Computed values

MgZnTe2 (space group Pmc21) | PBEsol | static relative permittivity: 9.5
Ta4GeC2P (space group P-6m2) | HSE06 | electronic density of states near the Fermi level (within about 0.2 eV): 0.190 states/eV per atom
Mo₈NbW (space group P-1), on the lattice of Mo8CrW | rev-vdW-DF2 | electronic density of states near the Fermi level (within about 0.2 eV): 0.539 states/eV per atom
TiMoN₂ (space group P-6) | PBEsol (remark: without LO-TO splitting) | highest phonon wavenumber at q = 0 (without LO–TO splitting): 695 1/cm
TiIr₂Au (space group P4/mmm) | SCAN+rVV10 | electronic density of states near the Fermi level (within about 0.2 eV): 0.573 states/eV per atom | mean Fermi speed: 4.174 10⁵ m/s
InGa₃P₃Sb (space group R3m), +1% biaxial strain in the (0001) plane | GAM | lowest zone-center optical phonon frequency (negative if imaginary): 45.20 1/cm
TaNbV3 (space group Cm) | SevenNet-0 (machine-learned potential) | volume: 15.6 Å3/atom
HfZnAl₂ (space group I4/mmm), on the lattice of TaZnAl2 | r2SCAN | resistivity–mean free path product in the basal plane: 9.593 10⁻¹⁶ Ω m² | product of resistivity and electron mean free path along the c direction: 9.238 10⁻¹⁶ Ω m²
MgCd₂Zn₄O₇ (space group R3m) | r2SCAN | E_f: -1.63 eV/atom
Al3B2P3Sb2 (space group R3m), on the lattice of Al3B2P3As2 | BLYP | electronic density of states near the Fermi level (within about 0.2 eV): 0.135 states/eV per atom
CaLaTeSe (space group R3m) | HSE03 | electronic density of states near the Fermi level (within about 0.2 eV): 0.399 states/eV per atom | mean Fermi speed: 5.662 10⁵ m/s
Li₄IClBr₂ (space group I-4) | PBEsol | volume: 25.0 Å3/atom
NaGaAs (space group C2/m), -2% biaxial strain in the (001) plane | r2SCAN | volume: 22.7 Å3/atom
CsRb₂As (space group Fm-3m) | HSE06 | theoretical E_gap: 1.20 eV
silver aluminum telluride (space group R-3m) | r2SCAN+D3(BJ)-ATM | static relative permittivity: 11.5
K2PbTiTe4 (space group P2/m) | PBEsol | bulk modulus: 29 GPa
ZnCdSi₂P₃As (space group P1) | r2SCAN (remark: doubtful) | me*: 0.43 m_0
half-Heusler HfPdSn, +1.2% biaxial strain in the (111) plane | PBEsol on HSE06 bands + spin-orbit coupling | μn (directional avg., T = 300 K): 210.2 cm² V⁻¹ s⁻¹ | directionally averaged electron mobility in the plane of the applied strain at T = 300 K: 216.8 cm² V⁻¹ s⁻¹ | electron mobility μ⊥ (perpendicular to the strained plane, T = 300 K): 196.8 cm² V⁻¹ s⁻¹ | directionally averaged hole mobility at 300 K: 180.0 cm² V⁻¹ s⁻¹ | mean in-plane hole mobility at 300 K (plane of strain): 94.87 cm² V⁻¹ s⁻¹ | μh (300 K, perpendicular to the strained plane): 350.4 cm² V⁻¹ s⁻¹
Ca₂ThTeS₃ (space group Amm2) | PBEsol | bulk modulus: 39 GPa
aluminum arsenate (space group P2₁) | HSE06 | E_f: -2.09 eV/atom [measured: AlAsO4 (P3121): formation enthalpy -1431.1 kJ/mol (298.15 K)]
NaLiTa₂S₄ (space group P-3m1), -0.5% biaxial strain in the (0001) plane | mBEEF | theoretical E_gap: 0.89 eV
Mg2Cd2ZnSe5 (space group Imm2) | SevenNet-0 (machine-learned potential) | lowest zone-center optical phonon frequency (negative if imaginary): 38.94 1/cm
Rb₂HgTe (space group Fm-3m), on the lattice of K2HgTe | r2SCAN | theoretical minimum direct band gap: 2.482 eV
SrGaAlTe₄ (space group P4/nbm) | MS-PBEl | volume: 34.6 Å3/atom